Formula	Space group	Case	Method	Remark	Surface energy [J/m²]
(10-10) trigonal intermetallic Nb2Ru surface	P-3m1, no. 164	11.7 Å thick film	MS1	doubtful: it includes the strain energy of another functional's geometry	2.8